Calculated properties

We ran derived from AMSET without the carriers' screening of phonons (r2SCAN's bands fitted to HSE06's, with spin-orbit coupling), and from the phonons' Boltzmann equation (r2SCAN+rVV10) on orthorhombic Mg2HgTe3 (space group #44) (temperature: 300) and found that its peak n-type ZT at 600 K with the lattice thermal conductivity scaled from 300 K is 0.216.

We ran Kwant, on bands from HSE06 with spin-orbit coupling on orthorhombic Ca3SnH2 (space group #63) and found that its tunnel diode peak current density JP is 0.8 log₁₀ of A/cm², its area-specific tunnel resistance at V = 0 is -2.6 log₁₀ of Ω cm² and its J_tunnel at 0.3 V reverse bias is 3.3 log₁₀ of A/cm².

We ran r²SCAN on the (210) surface of cubic PdGa2 (space group #225) (remark: perhaps lowered by a distortion) and found that its surface energy per unit area is 1.03 J/m².

When orthorhombic V3W2O12 (space group #60) is calculated with r2SCAN+U, the net magnetization is 0.18 μB/atom.

When orthorhombic Ca2Zn2Si3 (space group #63) is calculated with r²SCAN, the r2SCAN electron-phonon resistivity at 300 K in the lowest-resistivity direction is 45.52 μΩ-cm.

We ran r²SCAN on Co6Al5Si (space group Cmmm) and found that its largest local moment is 0.68 μ_B, its magnetic polarization J is 0.00 T, its magnitude of the spin polarisation P at the Fermi energy is 0.00 % and its E(lowest non-FM order) − E(FM) is -23 meV per magnetic atom.

When tetragonal Ca2FeO3Cl (space group #129) is calculated with r²SCAN, the lowest optical phonon frequency at Γ is 53 cm⁻¹.

We ran r²SCAN on Ho2Al2Ge3 (space group C2/m) and found that its incompressibility is 78 GPa.